cleavage of the Si–C bond in Si(OH)₂F-CH₃, a molecular model of low-k organosilicate glass, by the F⁻ ion in water, associative pathway, 3 additional explicit waters, etchant concentration 1 mol/L by PBE0-D3(BJ)/SMD//B3LYP-D4 (remark: this method missed its lab check; the change with temperature is unreliable) → base-10 logarithm of the per-bond Eyring rate in s⁻¹ at 80 °C and an etchant concentration of 1 mol L⁻¹ -14.0
wet-etch step in which HF and H₃O⁺ in water jointly break the Si-O bond of the SiO₂ cluster model SiF₃-OSi(OSiH₃)₃, associative mechanism, 3 additional explicit waters, preformed etchant complex at 1 mol/L by LC-ωPBE-D3(BJ)/SMD//B3LYP-D4 (remark: this method missed its lab check; the change with temperature is unreliable) → log10(k_Eyring/s⁻¹) per bond at 80 °C with 1 mol/L pre-associated etchant 3.4
acid hydrolysis of the Si–N bond in SiH(NH₂)₂-NHSiH₃ (a cluster model of H-rich nitride or polysilazane) by H₃O⁺ in aqueous solution, associative pathway, 3 additional explicit waters, etchant concentration 1 mol/L by DLPNO-CCSD(T)/CBS//B3LYP-D4 plus ωB97M-V/SMD solvation (remark: this method missed its lab check; the change with temperature is unreliable; probably overstates the barrier, as another protonated group would leave first; another path, with a much lower barrier, may be taken instead; ωB97M-V's Si-N barriers are far below those from measured etch rates) → base-10 logarithm of the per-bond Eyring rate in s⁻¹ at 80 °C and an etchant concentration of 1 mol L⁻¹ 2.5, base-10 logarithm of the per-bond Eyring rate in s⁻¹ at 160 °C and an etchant concentration of 1 mol L⁻¹ 4.1
aqueous etching reaction in which HF acts with HCl to split the Si–N bond of SiF₃-N(SiH₃)₂ (a model cluster for Si3N4), associative mechanism, 3 additional explicit waters, preformed etchant complex at 1 mol/L by PBE0-D3(BJ)/SMD//B3LYP-D4 (remark: this method missed its lab check; the change with temperature is unreliable; ωB97M-V's Si-N barriers are far below those from measured etch rates) → log10(k_Eyring/s⁻¹) per bond at 80 °C with 1 mol/L pre-associated etchant 4.1
wet-etch step in which aqueous HF₂⁻ breaks the Si-Ge bond of the SiGe cluster model Si(GeH₃)₃-GeH₃, associative pathway, 3 additional explicit waters, etchant concentration 1 mol/L by LC-ωPBE-D3(BJ)/SMD//B3LYP-D4 (remark: this method missed its lab check; the change with temperature is unreliable; ωB97M-V's barriers for Ge and SiGe are far above those from measured etch rates) → base-10 logarithm of the per-bond Eyring rate in s⁻¹ at 80 °C and an etchant concentration of 1 mol L⁻¹ -7.0
wet-etch step in which HF in water breaks the Ge-Si bond of the SiGe cluster model Ge(GeH₃)(SiH₃)(OH)-SiH₃, 3 extra explicit H2O, [etchant] = 1 M, direct route, no adduct by r2SCAN-D4/SMD//B3LYP-D4 (remark: this method missed its lab check; the change with temperature is unreliable; ωB97M-V's barriers for Ge and SiGe are far above those from measured etch rates) → base-10 logarithm of the per-bond Eyring rate in s⁻¹ at 80 °C and an etchant concentration of 1 mol L⁻¹ -10.3
Si–N bond cleavage by F⁻ in the silicon nitride cluster model Si(NH₂)(OH)₂-NHSiH₃ in aqueous solution, associative pathway, 3 additional explicit waters, etchant concentration 1 mol/L by LC-ωPBE-D3(BJ)/SMD//B3LYP-D4 (remark: this method missed its lab check; the change with temperature is unreliable; ωB97M-V's Si-N barriers are far below those from measured etch rates) → base-10 logarithm of the per-bond Eyring rate in s⁻¹ at 80 °C and an etchant concentration of 1 mol L⁻¹ 0.2
cleavage of the Si–O bond in Si(OH)₃-OH by aqueous HF, associative pathway, 3 additional explicit waters, etchant concentration 1 mol/L by PBE0-D3(BJ)/SMD//B3LYP-D4 (remark: this method missed its lab check; the change with temperature is unreliable) → base-10 logarithm of the per-bond Eyring rate in s⁻¹ at 80 °C and an etchant concentration of 1 mol L⁻¹ 1.5
the aqueous cleavage of the Si-N bond of Si(NHSiH3)2(OH)-NHSiH3 (a cluster model of silicon nitride) by NH2O⁻, 3 further explicit waters, etchant at 1 mol/L, associative path by ωB97M-V/C-PCM//B3LYP-D4 (remark: this method missed its lab check; the change with temperature is unreliable; ωB97M-V's Si-N barriers are far below those from measured etch rates) → base-10 logarithm of the per-bond Eyring rate in s⁻¹ at 80 °C and an etchant concentration of 1 mol L⁻¹ 4.5
Si-Si bond cleavage in SiH₂(SiH₃)-SiH₃ (a cluster model of silicon) by F⁻ in aqueous solution, associative pathway, 3 additional explicit waters, etchant concentration 1 mol/L by LC-ωPBE-D3(BJ)/SMD//B3LYP-D4 (remark: this method missed its lab check; the change with temperature is unreliable; rough, as its top isn't a saddle) → base-10 logarithm of the per-bond Eyring rate in s⁻¹ at 80 °C and an etchant concentration of 1 mol L⁻¹ -6.6
aqueous-phase Si–O bond scission in the SiO₂ model cluster Si(OH)F₂-OSiH₃ by H2O with the assistance of F⁻, associative pathway, 3 additional explicit waters, etchant concentration 1 mol/L by ωB97M-V/C-PCM//B3LYP-D4 (remark: this method missed its lab check; the change with temperature is unreliable) → base-10 logarithm of the per-bond Eyring rate in s⁻¹ at 80 °C and an etchant concentration of 1 mol L⁻¹ 4.4
the aqueous cleavage of the Si-Ge bond of SiH2F-GeH3 (a cluster model of SiGe) by OH⁻, 3 further explicit waters, etchant at 1 mol/L, associative path by ωB97M-V/C-PCM//B3LYP-D4 (remark: this method missed its lab check; the change with temperature is unreliable; rough, as its top isn't a saddle; ωB97M-V's barriers for Ge and SiGe are far above those from measured etch rates) → base-10 logarithm of the per-bond Eyring rate in s⁻¹ at 80 °C and an etchant concentration of 1 mol L⁻¹ 5.0
the aqueous cleavage of the Sn-O bond of Sn(CH3)(OH)2-OSn(OH)2CH3 (a cluster model of a tin-oxo resist) by acid hydrolysis with H3O⁺, 3 further explicit waters, etchant at 1 mol/L, hydrolysis by ωB97M-V/C-PCM//B3LYP-D4 (remark: this method missed its lab check; the change with temperature is unreliable; rough, as its top isn't a saddle; the metal has fewer neighbors than in many solids, so may react far more easily than its film; the metal may hold too few waters; ωB97M-V's barriers on metals are below measured ones; forms with a further bridge, which can be much lower, were left out) → base-10 logarithm of the per-bond Eyring rate in s⁻¹ at 80 °C and an etchant concentration of 1 mol L⁻¹ 9.1, base-10 logarithm of the per-bond Eyring rate in s⁻¹ at 160 °C and an etchant concentration of 1 mol L⁻¹ 9.9
solution-phase oxidation by HO₂⁻ of the Si–Si linkage in Si(SiH₃)₂(OH)–SiH₃ (a cluster mimicking silicon, with water as solvent), 6 additional explicit water molecules, 1 M etchant, stepwise oxidation by LC-ωPBE-D3(BJ)/SMD//B3LYP-D4 (remark: this method missed its lab check; the change with temperature is unreliable) → base-10 logarithm of the per-bond Eyring rate in s⁻¹ at 80 °C and an etchant concentration of 1 mol L⁻¹ 6.0
solution-phase oxidation by HO₂⁻ of the Si–Si linkage in SiH₂(SiH₃)–SiH₃ (a cluster mimicking silicon, with water as solvent), 3 additional explicit water molecules, 1 M etchant, stepwise oxidation by DLPNO-CCSD(T)/CBS//B3LYP-D4 plus ωB97M-V/SMD solvation (remark: this method missed its lab check; the change with temperature is unreliable) → base-10 logarithm of the per-bond Eyring rate in s⁻¹ at 80 °C and an etchant concentration of 1 mol L⁻¹ 5.4
aqueous cleavage of the Si-N bond of Si(OPO(OH)2)(OH)2-NHSiH3 (a cluster model of nitride in phosphoric acid) by HF, associative pathway, 3 additional explicit waters, etchant concentration 1 mol/L by PBE0-D3(BJ)/SMD//B3LYP-D4 (remark: this method missed its lab check; the change with temperature is unreliable; ωB97M-V's Si-N barriers are far below those from measured etch rates) → base-10 logarithm of the per-bond Eyring rate in s⁻¹ at 80 °C and an etchant concentration of 1 mol L⁻¹ 7.9